Simulation summary

Formula, Symmetry, System, Method, Remark, Result
trigonal Co5Al3, P3m1, -, EAM (force field), doubtful: it relaxed to a cell whose proportions differ from the given one's by over 8%, lowest optical phonon at the zone centre (negative if imaginary) 46.06 cm⁻¹
rhombohedral Pb4Sn4SeTe7, R3m, -, r2SCAN, -, formation energy -0.40 eV per atom
triclinic Mg3ZnCd2S4Se2, P1, -, PET-OMAD-S (machine-learned potential), -, formation energy -1.01 eV per atom
Pb3SnS4, P4/mmm, P4/mmm order, vdW-DF3-opt2, -, calculated band gap 0.00 eV
monoclinic HfMoZr4N6, Pm, -1.2% strain applied along the [001] axis, HISS+SOC, -, density of states within about 0.4 eV of the Fermi level 0.252 states/eV per atom
monoclinic Zr2GaSe4, P2/m, -, MACE-MPA-0 (machine-learned potential), -, bulk modulus 21 GPa
trigonal Pt3S2Se2Te2, P3m1, -1.5% strain applied along the [11-20] axis, r2SCAN+rVV10, -, mean transverse strain 1.204 %
hexagonal AgCu7, P-6m2, -, GFN1-xTB (tight binding), -, volume 16.0 Å³ per atom
tetragonal Ti2Fe2RhPdAl2, P-4m2, -, PET-OMat-S (machine-learned potential), -, volume 13.5 Å³ per atom
hexagonal close-packed Al, -, -, GW (G0W0 from PBEsol), -, density of states within about 0.2 eV of the Fermi level 0.410 states/eV per atom; mean Fermi velocity 14.74 10⁵ m/s
trigonal SrNb2S6, P-31m, -, BLYP, -, formation energy -1.21 eV per atom
tetragonal Li2CuPS4, I-42m, -, PBEsol, -, formation energy -0.72 eV per atom